Calculations on a niobium atom occupying a vanadium lattice site (Nb$_{V}$) in HfVF$_{6}$ (No. 225) (1/4 substitution) with SOGGA (remark: doubtful: a missing or small moment may come from starting with too little spin, or none) yield a net spin moment of the cell of 5.999 μB.

Calculations on YAg$_{2}$Al$_{2}$ (No. 129) with PET-OMAD-S (machine-learned potential) yield an elastic constant C44 of 45.59 GPa, a Poisson's ratio (Hill average) of 0.353, a longitudinal speed of sound in a polycrystal of 4.523 km/s, a transverse speed of sound in a polycrystal of 2.158 km/s and an elastic Debye temperature of 269.4 K.

With r2SCAN meta-GGA, we obtain for the LaY$_{2}$In(100) surface (No. 119) (thickness t = 7.1 Å) a mean distance to the nearest neighbour of 3.259 Å, a distance between the film's outermost nuclei of 5.389 Å and a shortest distance between two atoms of 3.197 Å.

With r2SCAN+rVV10, we obtain for Hf$_{2}$VSe$_{6}$ (No. 148) (remark: doubtful: the cells may be in different spin or electronic states, so their differences needn't come from the stated change) a net magnetic moment of 0.12 μB/atom.

With HISS, we obtain for the (110) surface of ZnInSn (F-43m) (13.9 Å film) (remark: doubtful) a density of states within about 0.2 eV of the Fermi level of 0.395 states/eV per atom.

With r2SCAN meta-GGA, we obtain for TaTi$_{2}$O$_{6}$ (No. 162) a density of states within about 0.2 eV of the Fermi level of 0.471 states/eV per atom, a spin polarisation near the Fermi level of 89.98 % and a largest spin moment on one atom of 0.351 μB.

With r2SCAN-L, we obtain for the Co$_{2}$WSi$_{2}$(100) surface (No. 139) (thickness t = 7.0 Å) (remark: doubtful: it includes the strain energy of another functional's geometry) a surface energy of 2.23 J/m2.

With HSE06 hybrid DFT, we obtain for the Nb$_{3}$Pd$_{2}$(101) surface (No. 139) (thickness t = 8.3 Å) a calculated band gap of 0.00 eV.

With r2SCAN meta-GGA, we obtain for a manganese atom occupying an aluminum lattice site (Mn$_{Al}$) (site 1 of 2) in D022 vanadium trialuminide (3.7% Mn substitution) a density of states within about 0.4 eV of the Fermi level of 0.304 states/eV per atom, a spin polarisation near the Fermi level of -20.63 %, a net spin moment of the cell of 6.128 μB and a largest spin moment on one atom of 3.679 μB.

Calculations on Rb$_{2}$TiBr$_{2}$Cl$_{4}$ (No. 139) with DFT-LDA yield a volume of 25.8 Å³/atom.

Calculations on the VTa$_{2}$NbC$_{4}$(11$\bar{2}$0) surface (No. 160) (thickness t = 4.6 Å) with HISS (remark: doubtful: it includes the strain energy of another functional's geometry) yield a surface energy of 3.70 J/m2.

Calculations on the erbium manganite(001) surface (No. 62) (thickness t = 5.2 Å) with TASK yield an electron affinity of 4.24 eV.

Calculations on a lead atom occupying a vanadium lattice site (Pb$_{V}$) in 1T-vanadium(IV) sulfide (No. 164) (1/9 substitution) with r2SCAN+D3(BJ) yield a density of states within about 0.4 eV of the Fermi level of 0.446 states/eV per atom, a spin polarisation near the Fermi level of 72.61 %, a net spin moment of the cell of 7.886 μB and a largest spin moment on one atom of 1.357 μB.

Calculations on a neutral carbon interstitial (C$_{i}$) in TiMnAl$_{2}$ (No. 123) (32-atom simulation cell, with respect to the elemental phases) with DFT (PBEsol) yield a formation energy of -0.75 eV.

Calculations on a bromine atom occupying a fluorine lattice site (BrF) in Rb$_{2}$CaZnF$_{6}$ (No. 225) (1/24 substitution) with DFT (PBEsol) yield a substitution energy of 3.35 eV.

Calculations on a neutral tin antisite on the palladium site (SnPd) (next to 3 Sn and 6 Y) in YPdSn (No. 157) (27-atom simulation cell, with respect to the elemental phases) with DFT (PBEsol) yield a formation energy of 1.58 eV.

With WC, we obtain for the Ba$_{2}$PdGe(11$\bar{2}$0) surface (No. 160) (thickness t = 4.5 Å) a calculated band gap of 0.00 eV.

Calculations on the neutral gold vacancy (VAu) (site 2 of 3) in NiAu$_{5}$Cu$_{6}$ (No. 65) (36-atom simulation cell, with respect to the elemental phases) with MACE-MPA-0 (machine-learned potential) yield a formation energy of 1.27 eV.

With r2SCAN meta-GGA, we obtain for ZrNb$_{2}$CN$_{2}$ (No. 164) a lattice constant a of 3.177 Å and a lattice constant c of 7.793 Å.

With MS1, we obtain for LaLu$_{3}$Al$_{4}$O$_{12}$ (No. 229) a mean electron effective mass of 0.48 m_e.

Calculations on Cs$_{4}$PdPtTe$_{4}$ (No. 12) with TM yield a formation energy of -0.84 eV/atom.

With OFR2, we obtain for Cu$_{12}$As$_{4}$PS$_{15}$ (No. 8) a density of states within about 0.4 eV of the Fermi level of 0.278 states/eV per atom.

With DFT (PBEsol), we obtain for Rb2ZrCl6 (I4/m) a formation energy of -2.04 eV/atom.

With r2SCAN meta-GGA, we obtain for a tin atom occupying a magnesium lattice site (SnMg) in MgMn$_{2}$Rh$_{3}$ (No. 123) (1/4 substitution) a substitution energy of -0.94 eV.